Computed values

Magnéli phase Ti6O11 (P-1), Cl substituting for O (site 3 of 11), 1 in 22 / PBEsol / density of states within about 0.4 eV of the Fermi level: 0.556 states/eV per atom / spin polarisation near the Fermi level: 17.85 % / net spin moment of the cell: 2.327 μB / largest spin moment on one atom: 0.312 μB
C5Mo2Si2Ti (R3m), Ta atom occupying a Ti lattice site, substituted fraction x = 1/4 / MS0 / density of states within about 0.4 eV of the Fermi level: 0.351 states/eV per atom
Al2GaHf (I4/mmm), neutral Ga on the Al site, 36 atoms per supercell / r2SCAN / density of states within about 0.4 eV of the Fermi level: 0.281 states/eV per atom
InPd4Sr (F-43m), Co atom occupying a Pd lattice site, substituted fraction x = 1/16 / r2SCAN+rVV10 / density of states within about 0.4 eV of the Fermi level: 0.413 states/eV per atom / spin polarisation near the Fermi level: -11.60 % / net spin moment of the cell: 2.444 μB / largest spin moment on one atom: 2.061 μB
CCo2HfSi (Cmcm), neutral interstitial O atom, 30 atoms per supercell / PBEsol / density of states within about 0.4 eV of the Fermi level: 0.681 states/eV per atom
Au5Pd3Rh (Imm2) / MS-PBEl / density of states within about 0.4 eV of the Fermi level: 0.965 states/eV per atom
Pt5Si2Y2 (P4/mmm), Ti atom occupying an Y lattice site (12-fold site), substituted fraction x = 1/8 / HSE06 / density of states within about 0.4 eV of the Fermi level: 0.322 states/eV per atom
CaPdNi3B (P6/mmm) / HSE06 / density of states within about 0.4 eV of the Fermi level: 0.289 states/eV per atom
cobalt(II) telluride (P4/nmm) / HSE06 / density of states within about 0.4 eV of the Fermi level: 0.581 states/eV per atom
Al2AsIn4N5 (Cm) / PBEsol / density of states within about 0.4 eV of the Fermi level: 0.076 states/eV per atom
ordered ZrTa0.5Nb0.5Se2Te2 (C2/m) / rVV10 / density of states within about 0.4 eV of the Fermi level: 0.446 states/eV per atom / energy of mixing from ZrTaSe2Te2 and ZrNbSe2Te2 in the P-3m1 structure: -0.781 meV/atom
rutile ruthenium dioxide, N atom occupying an O lattice site, with 25% nitrogen / LDA / density of states within about 0.4 eV of the Fermi level: 0.783 states/eV per atom
IrSiSr (P4/nmm) / PBEsol / density of states within about 0.4 eV of the Fermi level: 0.490 states/eV per atom
Hf2Ti6C5 (Cm), neutral Ti-on-Hf antisite (4-fold site), 26-atom cell / PBEsol / density of states within about 0.4 eV of the Fermi level: 0.499 states/eV per atom
Ir7Nb (Fm-3m) / r2SCAN-L / density of states within about 0.4 eV of the Fermi level: 0.763 states/eV per atom
ordered Ge2.5Si1.5C3 (Cm), Al atom occupying a Ge lattice site (site 5 of 5), substituted fraction x = 1/20 / r2SCAN / density of states within about 0.4 eV of the Fermi level: 0.036 states/eV per atom